γ-InSe in R3m, interstitial N
functional: DD-RSH-CAM
minimum N–In interatomic distance in charge state 0: 2.08 Å
minimum N–In interatomic distance in charge state -1: 2.07 Å